Calculated properties

- CH₃CH₂I(ads) → C₂H₅(ads) + I(ads) on Mo(110) at a CH₂CHCHCH₂ precoverage of 1.8 nm⁻², 1.12 nm² cell: rev-vdW-DF2 (remark: the layer has a lower arrangement that the search missed; the saddle is mainly another motion than the bond's breaking; further bonds break past the saddle) d(C–I) at the transition state for the bond being cleaved 2.43 angstrom, rigid-slab imaginary frequency at the first-order saddle point, given as a positive number 170 cm^-1, Bader charge on the adsorbate in the transition state (net) -0.30 e, ZPE difference between transition state and initial state -0.04 eV